compound, symmetry, case, functional, remark, result
(11-20) CoPd surface, R-3m, d_slab = 7.9 Å, DFT (PBEsol), -, density of states within about 0.2 eV of the Fermi level 1.190 states/eV per atom; largest spin moment on one atom 2.066 μB
(110) VNiSi surface, F-43m, d_slab = 9.7 Å, optB88-vdW, doubtful, density of states within about 0.2 eV of the Fermi level 0.809 states/eV per atom